First-principles data

PET-OMat-S (machine-learned potential) run on SrHOI [P6₃mc, No. 186], pressure: 6 GPa finished: mean atomic volume = 20.1 Å^3/atom
PBEsol+SOC run on LaYGaSi [F-43m, No. 216] finished: mean atomic volume = 23.2 Å^3/atom
r2SCAN+D3(BJ) run on InGaTe3 [Cmc21] finished: unit-cell edge length a = 4.234 Å, unit cell dimension b = 21.86 Å, c = 6.961 Å, volumetric mass density = 5.848 g/cm³, avg. NN distance r_NN = 2.674 Å, Te–neighbour distance averaged over the 2 closest atoms = 2.743 Å
DFT-r2SCAN run on PtCdF₆ [R-3, No. 148] finished: static dielectric constant ε_0 = 5.1